Simulation summary

ordered Ga0.5Al0.5Sb in P-4m2, no. 115, Pd_i defect, alloy with ordered site occupancies; DD-RSH-CAM (remark: this charge state isn't settled); distance between Pd and its nearest neighbor Al in the +1 charge state: 2.53 Å